Computed values

MgAg2GeSe4 (I-4, #82) was studied in r²SCAN, where its mean electron effective mass equals 0.14 m_e.
BaSrS2O8 (R-3, #148) (under 10 GPa) was studied in HSE, where its lowest optical phonon at the zone centre (negative if imaginary) equals 35.41 cm⁻¹.